Simulation summary

When SnSrHf2O6 (tin strontium hafnium oxide) [Amm2, #38] is calculated with r2SCAN (remark: doubtful), the hole effective mass (harmonic mean over directions) is 2.433 m_e. When ScZnInO4 (scandium zinc indium oxide) [R3m, #160] (+3% biaxial strain in the (0001) plane) is calculated with LDA, the mean atomic volume is 12.7 Å³ per atom. Experimentally, unstrained TiO2 (anatase, I41/amd) has a band gap of 3.2 eV (bulk). We ran GW (G₀W₀@PBE) on anatase TiO2 [I41/amd] (+1.5% shear strain between [100] and [001]) and found that its computed bandgap energy is 3.59 eV. We ran PBE on BaLiO6ScTe [F-43m, #216] and found that its computed direct band gap is 1.478 eV. We ran PBEsol on Ge2O6TiZr [I4mm, #107] and found that its ΔHf is -2.26 eV atom⁻¹. We ran PBE on Ir2PtNiSi4 (iridium platinum nickel silicide) [Pm, #6] (-3% biaxial strain in the (001) plane) and found that its D(E) averaged from about 0.2 eV below to about 0.2 eV above EF is 0.208 states/eV per atom. We ran r2SCAN on Na2S6TeV3 [P-62m, #189] (+3.38% shear strain between [0001] and [1-100]) and found that its mean nearest-neighbour distance is 2.446 Å, its shortest Te–neighbor distance in the first coordination shell is 2.765 Å and its distance from tellurium to the furthest atom in its first coordination sphere is 2.765 Å. We ran PET-OMat-S (machine-learned potential) on CaMnSSe [Cm, #8] (+0.8% uniaxial strain along [100]) and found that its energy difference ΔE with respect to the unstrained lattice is 0.318 meV per atom and its tension-positive uniaxial stress is 0.553 GPa. When C2SiZr [P3m1, #156] is calculated with PBEsol, the ΔHf is -0.02 eV atom⁻¹. When HfZrN2 (hafnium zirconium nitride) [C2/m, #12] (+3% uniaxial strain along [100]) is calculated with PBE, the mean atomic volume is 12.1 Å³ per atom. We ran MACE-MPA-0 (machine-learned potential) on AuCu2Sn intermetallic [Amm2, #38] and found that its ΔHf is 0.01 eV atom⁻¹. When CrFe4Co10Ga5 intermetallic [R-3m, #166] is calculated with PBE, the mean atomic volume is 11.7 Å³ per atom.